compound	case	method	remark	result
gas-phase ligand exchange between GaH2(CH3) and BH3 to form GaH3 and BH2CH3	-	ωB97M-V//ωB97X-D3(BJ)	not checked against measurements	enthalpy change of the reaction at 298 K -24.2 kJ mol⁻¹; reaction Gibbs energy ΔrG at 100 °C and 1 bar -23.5 kJ mol⁻¹; reaction Gibbs energy ΔrG at 200 °C and 1 bar -23.5 kJ mol⁻¹; reaction Gibbs energy ΔrG at 300 °C and 1 bar -23.6 kJ mol⁻¹; reaction Gibbs energy ΔrG at 400 °C and 1 bar -23.8 kJ mol⁻¹
homogeneous gas-phase protolytic reaction between SiCl2(OCH3)2 and CH3OH producing SiCl(OCH3)3 and HCl	-	PBE0-D3(BJ)//ωB97X-D3(BJ)	-	enthalpy change of the reaction at 298 K -16.5 kJ mol⁻¹
bimolecular gas-phase abstraction step F + Sn(CH3)4 → Sn(CH2)(CH3)3 + HF	-	r2SCAN-D4//ωB97X-D3(BJ)	-	enthalpy change of the reaction at 298 K -145.3 kJ mol⁻¹
homogeneous gas-phase protolytic reaction between ZrClI3 and HI producing ZrI4 and HCl	-	r2SCAN-D4//ωB97X-D3(BJ)	the same calculation in ωB97M-V missed its lab check on transition metals' reaction enthalpies	enthalpy change of the reaction at 298 K 14.3 kJ mol⁻¹
gas-phase ligand exchange between WCl5 and Al(C2H5)3 to form W(C2H5)Cl4 and Al(C2H5)2Cl	-	ωB97M-V//ωB97X-D3(BJ)	not checked against measurements; strong spin-orbit coupling is left out	enthalpy change of the reaction at 298 K -101.6 kJ mol⁻¹; reaction Gibbs energy ΔrG at 100 °C and 1 bar -104.9 kJ mol⁻¹; reaction Gibbs energy ΔrG at 200 °C and 1 bar -106.4 kJ mol⁻¹; reaction Gibbs energy ΔrG at 300 °C and 1 bar -107.9 kJ mol⁻¹; reaction Gibbs energy ΔrG at 400 °C and 1 bar -109.5 kJ mol⁻¹
homogeneous gas-phase protolytic reaction between SiHCl2OH and H2O producing SiCl2(OH)2 and H2	-	PBE0-D3(BJ)//ωB97X-D3(BJ)	-	enthalpy change of the reaction at 298 K -92.9 kJ mol⁻¹
the gas-phase protolysis In(CH3)3 + CH3C(O)OH → In(CH3C(O)O)(CH3)2 + CH4	-	CCSD(T)//ωB97X-D3(BJ)	-	enthalpy change of the reaction at 298 K -167.2 kJ mol⁻¹
ligand swap between Cu(iPr-amd) and TiCl4 in the gas phase, giving CuCl + Ti(iPr-amd)Cl3	iPr-amd: N,N'-diisopropylacetamidinate	ωB97M-V//ωB97X-D3(BJ)	not checked against measurements	enthalpy change of the reaction at 298 K -81.1 kJ mol⁻¹; reaction Gibbs energy ΔrG at 100 °C and 1 bar -76.6 kJ mol⁻¹; reaction Gibbs energy ΔrG at 200 °C and 1 bar -75.3 kJ mol⁻¹; reaction Gibbs energy ΔrG at 300 °C and 1 bar -74.2 kJ mol⁻¹; reaction Gibbs energy ΔrG at 400 °C and 1 bar -73.0 kJ mol⁻¹